DFT results

HoAsO4 in I41/amd; GW (G0W0@r2SCAN) (remark: 4f levels left out); calculated band-gap energy 7.2 eV
orthorhombic Y$_{2}$Ni$_{2}$Sn$_{3}$ in Cmcm; r2SCAN; calculated band-gap energy 0.0 eV
BaSrAu2Sb2 in P-3m1; HSE06; calculated band-gap energy 0.0 eV
Mg30MnTiO32 in P4/mmm; r2SCAN+U; calculated band-gap energy 1.5 eV
Y2MgGeC in P4/mmm; HSE06; calculated band-gap energy 0.0 eV
monoclinic Ce$_{4}$CNCl$_{2}$ in P2/m; HSE06; calculated band-gap energy 0.0 eV
Ba2CuBr6 in P21/c; HSE06; calculated band-gap energy 2.1 eV
C11H17NO2 in P21; HSE06; calculated band-gap energy 5.2 eV
trigonal NaPuVBr$_{6}$ in P$\bar{3}$1c; r2SCAN+U; calculated band-gap energy 1.5 eV
BaPtSnGe2 in I4mm; HSE06; calculated band-gap energy 0.0 eV
monoclinic BaBiCuTe$_{3}$ in P2$_{1}$/m; HSE06; calculated band-gap energy 1.2 eV
monoclinic K$_{2}$PaPuSe$_{4}$ in P2/m; HSE06; calculated band-gap energy 0.0 eV
triclinic Sr$_{4}$Ca$_{4}$Mn$_{5}$Fe$_{3}$O$_{24}$ in P1; HSE06; calculated band-gap energy 0.0 eV
triclinic SrB$_{4}$O$_{6}$F$_{2}$ in P$\bar{1}$; HSE06; calculated band-gap energy 7.8 eV
orthorhombic BaSr$_{2}$In$_{4}$ in Immm; r2SCAN; calculated band-gap energy 0.0 eV
hexagonal VNiP in P$\bar{6}$2m; r2SCAN; calculated band-gap energy 0.0 eV
tetragonal SrMgGe in P4/nmm; HSE06; calculated band-gap energy 0.1 eV
tetragonal ScNi$_{5}$P in P4/mmm; HSE06; calculated band-gap energy 0.0 eV
orthorhombic SnVO$_{4}$ in Cmmm; GW (G0W0@r2SCAN); calculated band-gap energy 1.5 eV
tetragonal Cs$_{2}$SrMgAs$_{2}$ in P$\bar{4}$m2; r2SCAN+rVV10; calculated band-gap energy 1.3 eV
rhombohedral PmRhH$_{6}$ in R$\bar{3}$m; HSE06 (remark: 4f levels left out); calculated band-gap energy 2.1 eV
orthorhombic ordered Cs$_{0.5}$Li$_{0.5}$GdS$_{2}$ in Cmcm; HSE06; calculated band-gap energy 2.8 eV
rhombohedral KNa$_{2}$TlF$_{6}$ in R3; HSE06; calculated band-gap energy 5.5 eV
Cs2S2O7 in C2/c; HSE06; calculated band-gap energy 7.1 eV